When B2 V1 (No. 191) (on the lattice of TiB2) is calculated with SCAN, the N(E) within ~0.2 eV of E_F is 0.503 states/eV per atom and the average Fermi velocity is 4.273 10⁵ m/s.
When Cu1 Ni2 Zn3 (No. 123) (+2% biaxial strain in the (110) plane, other dimensions held) is calculated with AM05, the N(E) within ~0.2 eV of E_F is 0.364 states/eV per atom.